Calculated properties

formula & space group & case & method & remark & magnetization M [μ_B/atom] \\
\hline
MoFe7 & P-6m2 & - & v2-sregTM & doubtful & 0.12 \\
K2NiF4-type La2NiO4 & - & (001)-plane biaxial strain: +2%, cell clamped out of plane & GGA-PBEsol & - & 0.08 \\
Cu2NiO2 & C2/c & +−+− spin arrangement & LDA+U & - & 0.00 \\
Fe5Si7 & I4mm & -3% biaxial strain in the (001) plane & AM05 & - & 0.17 \\
TiVSTe3 & P3m1 & - & HSE & - & 0.28 \\
Fe3Pd8 & C2/m & - & PBEsol+SOC & - & 1.08 \\
K2MoBr5I & I4mm & - & DFT-LDA & - & 0.22 \\
Co2Cu7 & P-31m & on the lattice of Co2Pt7 & DFT-LDA & - & 0.38 \\
Sr2ZrRuO6 & I4/m & - & r²SCAN & - & 0.20 \\
AgNiF4 & P21/c & spins up-down-up-down & GGA-PBEsol & - & 0.00 \\
MgMn2Al5 & I4/mmm & - & GGA-PBEsol & - & 0.00 \\
W4CoAl3 & Cm & - & HISS & - & 0.27 \\